Calculated properties

- orthorhombic TaScBa2O6 [Amm2]: DFT (r2SCAN) (remark: doubtful: it includes the strain energy of another functional's geometry) energy of formation -3.44 eV per atom
- SnTiS2Se2, free-standing 2D crystal: DFT (LDA) energy of formation -0.74 eV per atom